Computed values

formula; system; functional; remark; result
Ru(Me-amd)(CO) adsorbed on Ru(10-11); Me-amd: N,N'-dimethylacetamidinate; rev-vdW-DF2; "this method missed its lab check; close to its periodic image, so may depend on the cell's size"; reaction energy of formation from solid ruthenium and the gases CH4, NH3, H2O and H2 3.68 eV
Ti(CH3C(CH2)CH3)CpCl2 adsorbed on Al-terminated γ-TiAl(110); -; optB88-vdW//rev-vdW-DF2; the same calculation in rev-vdW-DF2 missed its lab check; formation energy ΔEf with respect to solid titanium and gaseous CH4, HCl and H2 4.13 eV